bare W(110) surface, MoF6 adsorbed on a full inhibitor layer of acetylacetone (enol) (bound by Hacac → C5H7O2* + ½ H2; 2.7 per nm²), less one molecule per cell,, 1.48 nm² cell by r2SCAN+rVV10 => nearest-neighbor distance from the molecule's F to surface W 2.00 Å, precursor Mo height relative to the top of the undisturbed layer (highest heavy atom) -0.6 Å, Q_Bader(adsorbate) -1.89 e